According to r2SCAN+rVV10, KAg3Br6 in Cmmm has an absorption of a small sphere in water (400 to 700 nm) of 15 μm²/μm³ and an absorption of a small sphere in water (700 to 1350 nm) of 16 μm²/μm³. At the r2SCAN level, Mg3Ag in P63cm shows an absorption of a small sphere in water (400 to 700 nm) of 8.9 μm²/μm³ and an absorption of a small sphere in water (700 to 1350 nm) of 3.2 μm²/μm³.